First-principles data

Within transition-state theory on r2SCAN+rVV10, the reaction Ru(tmm)(CO)3 → Ru(tmm)(CO)2* + CO (Ru(tmm)(CO)3 = tricarbonyl(trimethylenemethane)ruthenium) at a full inhibitor layer of aniline (bound by aniline → aniline*; 3.3 per nm²), less one molecule per cell, on amorphous HfO2 with 6.7 F per nm² (1.19 nm² cell, gas at 10 Pa) (remark: not checked against measurements; one patch of a glass that a learned potential made; the slab has a lower form; with estimated vibrations) is found to have an activation energy of the reaction from the adsorbed state, from the local Arrhenius slope at 250 °C of 1.95 eV, a log10(A / s⁻¹) for the reaction from the adsorbed state at 250 °C of 12.7, a log10 of the surface reaction rate constant relative to the adsorbed state, k in s⁻¹, T = 250 °C of -6.1, a log10 kr (reverse reaction, kr in s⁻¹) at 250 °C of 9.3 and a log10 of the reactive uptake coefficient at 250 °C of -17.6.
The reaction GaCl3 → GaCl2* + Cl* at a full inhibitor layer of butanethiol (bound by BuSH → C4H9S* + ½ H2; 5.6 per nm²) on TiN(100) (clean surface) (1.78 nm² periodic slab model) was studied in optB88-vdW//r2SCAN+rVV10 (remark: not checked against measurements; other bonds change too; the inhibitors move aside, over an unknown barrier; the reference layer relaxed to a lower form), where its energy of the adsorbed products relative to the separated reactants equals 0.49 eV.
Within transition-state theory on r2SCAN+rVV10, the reaction O-H* + Ir(MeCp)(chd) → O-Ir(MeCp)(chd·H)* (Ir(MeCp)(chd) = (1,3-cyclohexadiene)(methylcyclopentadienyl)iridium) on methylated a-SiO2 (SiOCH model) with 2.8 Si-CH3 and 1.4 OH per nm² (surface cell area 1.45 nm², p = 10 Pa) (remark: this method missed its lab check on sticking probabilities; one patch of a glass that a learned potential made; the product can fall back, so it assumes a further step that takes 1 s; the slab may have a lower form) is found to have a log10 of the net rate per site in s⁻¹ at 150 °C, ignoring competing reactions of -10.6, a log10 of the net rate per site in s⁻¹ at 250 °C, ignoring competing reactions of -11.2, a log10 of the net rate per site in s⁻¹ at 350 °C, ignoring competing reactions of -12.0 and a log10 of the net rate per site in s⁻¹ at 450 °C, ignoring competing reactions of -12.5.